Computed values

* ZrVCr (Imma): DFT (r2SCAN) average Bader volume of Zr 16.0 Å3, average Bader volume of V 15.8 Å3, average Bader volume of Cr 17.7 Å3
* P2 Pd7 Sc1 (I4/mmm, No. 139): DFT (r2SCAN) average Bader volume of Sc 10.0 Å3, average Bader volume of Pd 16.8 Å3, average Bader volume of P 12.9 Å3
* C₂₂H₁₆Cl₂N₆O₄ (P1̄, No. 2): r2SCAN+rVV10 average Bader volume of C 9.4 Å3, average Bader volume of H 5.2 Å3, average Bader volume of O 16.6 Å3, average Bader volume of N 18.5 Å3, average Bader volume of Cl 27.3 Å3
* Ba1 Sb2 Te4 (Cmcm, No. 63): r2SCAN+rVV10 average Bader volume of Ba 29.1 Å3, average Bader volume of Sb 25.3 Å3, average Bader volume of Te 41.8 Å3
* Ir2 Rh3 Zn1 (P4/mmm, No. 123): DFT (r2SCAN) average Bader volume of Rh 14.0 Å3, average Bader volume of Ir 14.8 Å3, average Bader volume of Zn 11.1 Å3
* C₅H₁₀N₂O (Cc, No. 9): r2SCAN+rVV10 average Bader volume of C 9.5 Å3, average Bader volume of H 5.6 Å3, average Bader volume of O 20.2 Å3, average Bader volume of N 14.8 Å3
* ordered Y₂Se₀.₅S₂.₅ (Immm, No. 71): r2SCAN+rVV10 average Bader volume of Y 14.8 Å3, average Bader volume of Se 31.1 Å3, average Bader volume of S 31.0 Å3
* Co1 Li2 O4 Rb2 (P1̄, No. 2): r2SCAN+U average Bader volume of Rb 24.5 Å3, average Bader volume of Li 3.0 Å3, average Bader volume of Co 9.2 Å3, average Bader volume of O 17.5 Å3
* Ga1 Ni6 Sn1 (P6̄m2, No. 187): DFT (r2SCAN) average Bader volume of Ni 11.4 Å3, average Bader volume of Ga 11.8 Å3, average Bader volume of Sn 14.5 Å3
* Ti4Mn2Si5 (Ibam): DFT (r2SCAN) average Bader volume of Ti 10.3 Å3, average Bader volume of Mn 11.6 Å3, average Bader volume of Si 17.5 Å3
* Ni5 Pd2 Pt2 (C2/m, No. 12): DFT (r2SCAN) average Bader volume of Ni 10.5 Å3, average Bader volume of Pd 14.4 Å3, average Bader volume of Pt 16.8 Å3
* Br6 In1 Rb5 (C2/m, No. 12): r2SCAN+rVV10 average Bader volume of Rb 29.5 Å3, average Bader volume of In 33.8 Å3, average Bader volume of Br 47.3 Å3
* Pd2 Sc5 (Ibam, No. 72): DFT (r2SCAN) average Bader volume of Sc 13.8 Å3, average Bader volume of Pd 38.8 Å3
* arsenopyrite (FeAsS): DFT (r2SCAN) average Bader volume of Fe 9.7 Å3, average Bader volume of As 16.7 Å3, average Bader volume of S 16.2 Å3
* Cu3 Ge1 La1 (Cmcm, No. 63): DFT (r2SCAN) average Bader volume of La 21.4 Å3, average Bader volume of Cu 15.5 Å3, average Bader volume of Ge 20.4 Å3
* Li1 Nb2 O5 (Cmcm, No. 63): DFT (r2SCAN) average Bader volume of Li 3.3 Å3, average Bader volume of Nb 10.1 Å3, average Bader volume of O 15.2 Å3
* Ta1 Zr3 (Pmmn, No. 59): DFT (r2SCAN) average Bader volume of Zr 18.9 Å3, average Bader volume of Ta 30.3 Å3
* Ca1 Cl2 H1 Na1 (P4/nmm, No. 129): DFT (r2SCAN) average Bader volume of Na 8.7 Å3, average Bader volume of Ca 13.5 Å3, average Bader volume of H 10.2 Å3, average Bader volume of Cl 31.5 Å3
* Cr3 N1 Pt1 (P4̄m2, No. 115): DFT (r2SCAN) average Bader volume of Cr 9.8 Å3, average Bader volume of Pt 23.0 Å3, average Bader volume of N 9.3 Å3
* As4 Ge1 Ni1 (P2₁/c, No. 14): DFT (r2SCAN) average Bader volume of Ni 11.9 Å3, average Bader volume of Ge 15.7 Å3, average Bader volume of As 20.1 Å3
* Nb12Al3Sn (Pmmm): DFT (r2SCAN) average Bader volume of Nb 18.0 Å3, average Bader volume of Al 15.1 Å3, average Bader volume of Sn 22.6 Å3
* Sc6RuCu5 (Cmmm): DFT (r2SCAN) average Bader volume of Sc 11.3 Å3, average Bader volume of Ru 26.2 Å3, average Bader volume of Cu 21.7 Å3
* Al1 Be3 H9 (Cc, No. 9): DFT (r2SCAN) average Bader volume of Be 2.1 Å3, average Bader volume of Al 4.5 Å3, average Bader volume of H 11.0 Å3
* Fe3Pt12Ga (P4/mmm): DFT (r2SCAN) average Bader volume of Fe 9.5 Å3, average Bader volume of Pt 16.4 Å3, average Bader volume of Ga 10.3 Å3
* Bi1 Ca1 O3 (R3̄, No. 148): DFT (r2SCAN) average Bader volume of Ca 12.4 Å3, average Bader volume of Bi 16.4 Å3, average Bader volume of O 15.5 Å3
* C1 La8 Ni1 Rh2 (P2/m, No. 10): DFT (r2SCAN) average Bader volume of La 31.4 Å3, average Bader volume of Ni 31.5 Å3, average Bader volume of Rh 34.0 Å3, average Bader volume of C 19.6 Å3
* Cl7 Ga2 K1 (Pna2₁, No. 33): r2SCAN+rVV10 average Bader volume of K 22.1 Å3, average Bader volume of Ga 10.7 Å3, average Bader volume of Cl 32.2 Å3
* Al4 Er1 Ni1 (Cmcm, No. 63): DFT (r2SCAN) average Bader volume of Er 16.3 Å3, average Bader volume of Ni 27.6 Å3, average Bader volume of Al 14.2 Å3
* C₈H₃₀N₄O₂₄Sc₂ (P1̄, No. 2): r2SCAN+rVV10 average Bader volume of N 5.7 Å3, average Bader volume of H 4.2 Å3, average Bader volume of Sc 8.3 Å3, average Bader volume of C 7.5 Å3, average Bader volume of O 15.7 Å3
* Al1 La1 Mn1 Ni3 (P6̄m2, No. 187): DFT (r2SCAN) average Bader volume of La 20.9 Å3, average Bader volume of Mn 12.7 Å3, average Bader volume of Ni 17.2 Å3, average Bader volume of Al 8.6 Å3
* Ba6 I5 Tl1 (C2/m, No. 12): r2SCAN+rVV10 average Bader volume of Tl 62.5 Å3, average Bader volume of Ba 32.3 Å3, average Bader volume of I 52.8 Å3
* Ag1 As1 Rb2 S4 (P1̄, No. 2): r2SCAN+rVV10 average Bader volume of Rb 28.2 Å3, average Bader volume of Ag 21.9 Å3, average Bader volume of As 14.3 Å3, average Bader volume of S 31.7 Å3